| Formula | Symmetry | Case | Method | Remark | Principal ⁶⁹Ga hyperfine value (smallest in size) [MHz] | Principal ⁶⁹Ga hyperfine value (middle in size) [MHz] | Principal ⁶⁹Ga hyperfine value (largest in size) [MHz] |
|---|---|---|---|---|---|---|---|
| wurtzite gallium mononitride | - | Li-for-Ga substitution paired with a Zn-for-Ga substitution (LiGa–ZnGa), charge -1, spin 1, about Cs symmetry, nucleus: Ga with 4 N at 1.92 to 1.95 Å, 1.95 Å from the atom with the most spin | HSE06 | the isotropic part lacks core polarization | -45.7 | -48.8 | -50.0 |
| beta-Ga2O3 | C2/m | Li on Ga's site, charge 0, spin 1, on the Ga site with 4 O at a mean 1.84 Å, about C1 symmetry, nucleus: Ga with 4 O at 1.82 to 1.89 Å, 3.54 Å from the atom with the most spin | HSE06 | the isotropic part lacks core polarization | -38.9 | -40.4 | -41.3 |